First-principles data

With B2GP-PLYP-D3(BJ)//ωB97X-D3(BJ), we obtain for the gas-phase dissociative electron attachment e⁻ + GeMe2I2 → GeMeI2⁻ + CH3 (remark: not checked against measurements) a 0 K thermochemical threshold energy of 0.14 eV.
With PBEsol on rescaled r2SCAN geometries, we obtain for a freestanding NW (wire axis ∥ [110], D = 2.66 nm) of Al (aluminum) (space group No. 225) (99 atoms per unit cell, T = 300 K, transport along the wire axis) (remark: not checked against measurements; the k-mesh may miscount a channel) a ballistic conductance Gb with EF shifted by -0.2 eV of 75.6 G₀, a ballistic conductance Gb with EF shifted by -0.1 eV of 74.6 G₀, a ballistic conductance Gb with EF shifted by +0.1 eV of 69.8 G₀ and a ballistic conductance Gb with EF shifted by +0.2 eV of 69.5 G₀.
Calculations on a Ga atom (bonded to 4 O; 3.41 Å from the defect) at an O vacancy holding one H (charge -1; as H on metal; the missing O was bonded to 2 In and 1 Ga; nearest metals Ga at 1.5 Å, In at 1.8 Å, In at 2.3 Å, Zn at 3.1 Å and Zn at 3.2 Å) in a-InGaZnO₄ cooled at a rate of 3 × 10¹² K/s with LAK on r2SCAN geometries (remark: such values missed their lab check; a learned potential made the glass; it may ionize in a larger cell; metals trap two of the electrons, and in HSE06 such forms are almost never as stable as charge +1) yield a ⁷¹Ga QCC (C_Q) of -16.9 MHz.
Calculations on an O atom (bonded to 4 In; 3.37 Å from the defect) at an O vacancy holding one H (charge +1; as H on metal; the missing O was bonded to 3 In; nearest metals In at 2.0 Å, In at 2.0 Å, In at 2.2 Å, Ga at 3.5 Å and Zn at 3.7 Å) in amorphous indium gallium zinc oxide with an atomic ratio of In:Ga:Zn = 3:1:2 with r2SCAN (remark: such values missed their lab check; a learned potential made the glass) yield an electric quadrupole coupling constant C_Q of the O-17 nucleus of 3.53 MHz and an asymmetry ηQ of the quadrupole coupling tensor of 0.57.
Calculations on gaseous Co(MeCp) (name: (methylcyclopentadienyl)cobalt) with CCSD(T)//ωB97X-D3(BJ) yield a vertical ionization energy of 6.64 eV and an ionization energy (adiabatic) of 6.64 eV.
With r2SCAN on r2SCAN+rVV10 geometries, we obtain for a surface Ir atom (bonded to 9 Ir, and to F of the adsorbate; level with the adsorbate-free surface's top heavy atom; one of 2 alike) beside reacted F2 (split into 2 × F (on Ir)) on bare Ir(111) (coverage 0.98 per nm²) (remark: other products may be lower) a ground-state Bader charge of Ir of 0.33 e and an atoms-in-molecules (AIM) charge on Ir with the core vacancy present and its charge counted of 0.14 e.
Calculations on anatase TiO2 with 1 Sn for Ti in 8 formula units ((001) film at +2% biaxial strain, space group P2, the ideal anatase cell's axes a ≤ b) with PBEsol (remark: not checked against measurements; functionals disagree on whether it's polar; includes local shifts around the defects) yield an average polar displacement of Ti along a of 0.006 Å, a mean Ti polar displacement along the b axis of 0.006 Å and a mean Ti polar displacement ⟨uc⟩ of 0.000 Å.
Calculations on the reaction SiCl2* → SiCl* + Cl* (decomposition of an adsorbed fragment; the group's Cl moves to a surface Ge atom that is bonded to its site) bridging neighbouring atoms of two dimers in one row (Ge and Ge) on (001)-(2×1) surface of Si with a Ge surface layer one atom thick, clean away from the reaction site (2.36 nm² surface cell) with HSE06-D3(BJ)//r2SCAN+rVV10 (remark: r2SCAN+rVV10 missed its lab check on barriers; the reference surface relaxed to a lower form) yield a ΔE‡ of 0.72 eV and a barrier for the reverse reaction of 0.67 eV.
With r2SCAN+rVV10, we obtain for a shorted capacitor of polar (Pca21) Hf0.5Zr0.5O2 (001) on W(110) and under Mo(110) (8 cation planes thick, ordered alloy, bcc W and bcc Mo strained to fit the film, abrupt single-domain model, polarization counted from cubic fluorite, polarized away from the top interface, planes counted from the interface that the polarization points away from) (remark: not checked against measurements) a g(EF) for cation layer 7 of 0.0080 per eV per cation and a g(EF) for cation layer 8 of 0.19 per eV per cation.
Calculations on P_Si at the coherent C54-TiSi₂(001)/O-terminated SiO₂(0001) (α-quartz) interface (substituting on the most compressed Si site, one solute atom per 0.59 nm², matched at 1:1 surface cells, rotated by 0.1°, SiO2 strained by -2.9% and -3.4%, with a the shortest axis and c the longest) with r2SCAN (remark: not checked against measurements; an idealized interface, with no sites tried inside the SiO2; the solute relaxes over 1 Å off that site) yield a segregation energy relative to a substitutional site in bulk TiSi₂ (negative = favorable segregation) of 0.85 eV.
With transition-state theory on r2SCAN+rVV10, we obtain for the reaction MoCl5 → MoCl5* (between the inhibitors) at a full inhibitor layer of acetylacetone (enol) (bound by Hacac → C5H7O2* + ½ H2; 2.7 per nm²) on bare Co(0001) (1.47 nm² cell, gas at 10 Pa) (remark: not checked against measurements; each molecule is taken to wait as the bound ion; from a constrained structure, not a true saddle; the adsorbed precursor is ionized, so this holds only at about one per cell; the inhibitors move aside, over an unknown barrier; the top may be a constrained point on the way into the layer; with estimated vibrations) an Arrhenius activation energy of the reaction from the adsorbed state at 400 °C of 1.69 eV, a log10 of the frequency factor for reaction of the adsorbed molecule in s⁻¹ at 400 °C of 12.5, a log10(k/s⁻¹) from the adsorbed state at 400 °C of -0.1 and a log₁₀ of the forward reaction rate per surface site (s⁻¹) at 400 °C, back reaction ignored of -0.1.
Calculations on heavily Mg-doped GaN (P6₃mc) at a doping level of 9.2×10²⁰ cm⁻³ (2.08% of Ga replaced) (periodic dopants in the neutral charge state, lattice vectors of the r2SCAN-relaxed undoped host, spin-orbit effects omitted) with TASK on r2SCAN geometries (remark: the same calculation in HSE06 missed its lab check) yield a calculated band gap change of the undoped host at the same hole concentration in a jellium background of 0.028 eV, a blue shift of the absorption edge of the undoped host at the same hole concentration in jellium of 0.263 eV, an optical effective mass of the undoped host with the same number of holes in a jellium background of 1.41 m0 and a bare plasma frequency ωp of the pristine host at equal hole density in a uniform neutralising background of 0.945 eV.